Computed values

With scalar-relativistic LDA, we obtain for an isolated pair of neutral Se and Rb atoms (lowest electronic state found, relative to the separate atoms) (remark: not checked against measurements) a potential energy of interaction with the atoms 2.2 Å apart of -0.952 eV and a potential energy of interaction with the atoms 2.4 Å apart of -2.064 eV.

Calculations on a F dopant on an O site in monoclinic HfO2 (space group P2_1/c, no. 14) (threefold-coordinated O site, +1 charge state, free-carrier scattering neglected, directionally averaged) with r2SCAN + T-matrix and Boltzmann transport (remark: this method missed its lab check on dopants that give free carriers; the defect's scattering is probably a little low; the host's anharmonic force constants fit less well than usual) yield a lattice thermal conductivity κL (300 K, 1e17 defects/cm³) of 13.0 W m-1 K-1, a kL (300 K, defect conc. 1e18 cm⁻³) of 13.0 W m-1 K-1, a lattice heat conductivity for 1 × 10¹⁹ defects per cubic centimeter at 300 K of 13.0 W m-1 K-1, a lattice contribution to the thermal conductivity at 300 K with 1 × 10²⁰ defects per cm³ of 12.5 W m-1 K-1 and a κL at 300 K with 1 × 10²¹ defects/cm³ of 9.96 W m-1 K-1.

With RPBE//rev-vdW-DF2, we obtain for the elementary step *H2O + *Cl → *HCl + *OH on the Si-terminated (011) surface of PtSi (b < a < c setting) (remark: not checked against measurements) a surface reaction energy ΔE, each adsorbate in its own cell of 0.29 eV.

With RPBE//rev-vdW-DF2, we obtain for Sc4C3 (space group I-43d, no. 220) (remark: on a k-mesh that can miss the band edges) a calculated band gap of 0.30 eV.

With r2SCAN meta-GGA, we obtain for an O atom (bonded to 3 Ga; 2.84 Å from the defect) at an O vacancy holding one H (charge +1; as H on metal; the missing O was bonded to 3 Ga; nearest metals Ga at 1.8 Å, Ga at 2.0 Å, Ga at 2.1 Å, Ga at 2.8 Å and Ga at 3.4 Å) in In-Ga-Zn oxide (amorphous, 1:4:1 metal atomic ratio) (remark: not checked against measurements; a learned potential made the glass; without the cell's charged background, about 0.2 eV higher per unit of positive charge; with the core hole its sign may differ) a ΔEB(O 1s, initial state) with respect to the pristine-film O average of 0.20 eV and an initial-state O 1s core-level shift (CLS) from the same atom's binding energy in the pristine structure of -0.03 eV.

With r2SCAN+rVV10, we obtain for a single Pt atom on free-standing graphene with a V4 pore formed by removing a C atom together with its three nearest neighbours, 6 rim atoms each capped by one H (remark: this method missed its lab check) a binding strength at the deepest site, measured from the isolated atom (positive if bound) of 3.40 eV, a most favourable site energy per Pt atom relative to bulk Pt of 2.71 eV and an energy relative to an adatom on the pristine sheet at its deepest site of -1.65 eV.

Calculations on a free-standing [111] nanowire (d = 0.98 nm) of Ta (space group Im-3m, no. 229) (12 atoms per unit cell, T = 300 K, transport along the wire axis) with r2SCAN meta-GGA (remark: not checked against measurements; magnetic here, unlike the bulk, perhaps spuriously; functionals differ widely on its moments) yield a ballistic quantum conductance at ΔEF = -0.2 eV of 10.2 G₀, a ballistic quantum conductance at ΔEF = -0.1 eV of 10.0 G₀, a ballistic quantum conductance at ΔEF = +0.1 eV of 8.60 G₀ and a ballistic quantum conductance at ΔEF = +0.2 eV of 9.39 G₀.

With LAK on r2SCAN geometries, we obtain for an O vacancy (charge +1; the missing O was bonded to 1 Ga and 3 Zn; nearest metals Ga at 1.9 Å, Zn at 2.1 Å, Zn at 2.8 Å, Zn at 3.1 Å and Ga at 3.3 Å) in amorphous InGaZnO4 (cooled at 3 K/ps) (remark: not checked against measurements; a learned potential made the glass; it may ionize in a larger cell; this form is never the stable one in HSE06) a standard deviation of the full EPR spectrum due to In, Ga and H hyperfine splittings of 91.7 mT, a residual In, Ga and H hyperfine-induced ESR width without the dominant nucleus (SD of the full spectrum about its centre) of 7.3 mT and an effective fraction of the ~170-atom cell over which the spin is delocalised (participation ratio) of 0.032.

With HSE06-D3(BJ)//r2SCAN+rVV10, we obtain for the reaction pyridine → C5H4N* + H* (by C-H scission) on OH-covered Cu2O(100) (5.6 bridging OH per nm²), a model for native Cu oxide (simulation cell cross-section 1.43 nm²) (remark: r2SCAN+rVV10 missed its lab check on barriers) an activation barrier relative to the adsorbed state of 1.73 eV and a transition-state energy referenced to the reactants at infinite separation of 0.94 eV.

With RPBE//rev-vdW-DF2, we obtain for adsorbed CH2CHCHC on Al/Ni-terminated NiAl(110) (remark: the same calculation in rev-vdW-DF2 missed its lab check) an E_f (vs. CH4(g), H2(g)) of 6.05 eV.

With HSE06 on r2SCAN geometries, we obtain for an O atom (bonded to 3 In and 1 Ga; to 2 In and 1 Ga without the defect; 2.94 Å from the defect) at an O vacancy holding one H (charge +1; as H on metal; the missing O was bonded to 1 In and 2 Ga; nearest metals Ga at 1.8 Å, In at 1.9 Å, Ga at 2.2 Å, Ga at 3.6 Å and Ga at 3.7 Å) in In-Ga-Zn oxide (amorphous, 1:2:1 metal atomic ratio) (remark: such values missed their lab check; a learned potential made the glass; includes a lasting rearrangement of the glass) an oxygen-17 quadrupolar coupling C_Q of 4.08 MHz.

With r2SCAN+rVV10, we obtain for pyrrole adsorbed on amorphous SiO2 with 4.1 Si-CH3 per nm² (coverage 0.69 per nm², intact) (remark: not checked against measurements; one small patch, and a learned potential made the glass) an adsorption energy (negative if bound) of -0.68 eV.